| Compound | Case | Functional | Remark | Stable charge state across the a-In<sub>3</sub>GaZn<sub>2</sub>O<sub>8</sub> band gap [e] |
|---|---|---|---|---|
| Al on In's site near the interface of amorphous HfO2 on amorphous In3GaZn2O8 | 1.5 Å into the amorphous In3GaZn2O8 from interface 1 | r2SCAN meta-GGA | one site in one model; shallow levels aren't counted | 0.00 |
| Hf_In with added H near the a-Al<sub>2</sub>O<sub>3</sub>/a-In<sub>3</sub>GaZn<sub>2</sub>O<sub>8</sub> interface | at a depth of 2.4 Å in amorphous In<sub>3</sub>GaZn<sub>2</sub>O<sub>8</sub> from interface 1 | HSE06 hybrid DFT | one site in one model; shallow levels aren't counted | 2 |